1. cubic LaBe3N3 (lanthanum beryllium nitride) [Pm-3n]: r2SCAN enthalpy of formation -1.18 eV per atom